Crystal  Symmetry  System  Functional  Remark  Result
ClCuPSb  P3m1  (0001)-plane biaxial strain: -2.25%  PBE+D3(BJ)  doubtful  average of the two in-plane principal stresses (tension taken as positive) -2.496 GPa
NbSn2  Fddd  +1% uniaxial strain along [010]  DFT-PBE  -  near-Fermi-level density of states (DOS, window half-width ≈ 0.4 eV) 0.507 states/eV per atom
Co3Te4  Fd-3m  (001)-plane biaxial strain: +3%  LDA (VWN)  -  near-Fermi-level density of states (DOS, window half-width ≈ 0.4 eV) 0.707 states/eV per atom; maximum site-projected spin moment 0.000 μB
CoCuNi  Cm  -  EAM (force field)  -  wavenumber of the lowest-lying optical phonon at the Brillouin zone centre (negative if imaginary) 124.1 cm⁻¹